Calculated properties

r2SCAN+rVV10 predicts that tricarbonyl(trimethylenemethane)ruthenium adsorbed on a full inhibitor layer of butanethiol (bound by BuSH → C4H9S* + H*; 5.1 per nm²), less one molecule per cell, on clean (001) surface of C54-type TiSi₂ (1.57 nm² cell) (remark: the slab has a lower form) has a nearest molecule-to-inhibitor H-H distance of 2.27 Å, a precursor Ru height relative to the top of the undisturbed layer (highest heavy atom) of 0.8 Å and a Bader charge of the adsorbate of -0.01 e.
r2SCAN+rVV10 gives bis(ethylcyclopentadienyl)ruthenium adsorbed on a full inhibitor layer of butanoic acid (bound by nPrCOOH + NH2* → C4H7O2* + NH3; 4.3 per nm²), less one molecule per cell, on amorphous Si3N4 with 4.3 NH2 and 4.3 NH per nm² (1.16 nm² cell) (remark: one patch of a glass that a learned potential made; the slab has a lower form) a nearest molecule-to-inhibitor H-H distance of 2.15 Å, a precursor Ru height relative to the top of the undisturbed layer (highest heavy atom) of 0.9 Å and a Bader charge of the adsorbate of 0.02 e.
r2SCAN+rVV10 predicts that (cyclopentadienyl)trimethoxohafnium adsorbed on a full inhibitor layer of acetylacetone (enol) (bound by Hacac → C5H7O2* + ½ H2; 2.5 per nm²) on bare Ru(0001) (1.57 nm² cell) has a nearest molecule-to-inhibitor H-H distance of 2.02 Å, a precursor Hf height relative to the top of the undisturbed layer (highest heavy atom) of 0.2 Å and a Bader charge of the adsorbate of -0.01 e.
r2SCAN+rVV10 gives bis(tert-butylimido)bis(dimethylamido)molybdenum adsorbed on a full inhibitor layer of bis(dimethylamino)dimethylsilane (bound by SiMe2(NMe2)2 → SiC6H17N2* + ½ H2; 2.0 per nm²) on clean (110) facet of Mo (1.54 nm² cell) a nearest molecule-to-inhibitor H-H distance of 2.26 Å, a precursor Mo height relative to the top of the undisturbed layer (highest heavy atom) of 3.0 Å and a Bader charge of the adsorbate of -0.01 e.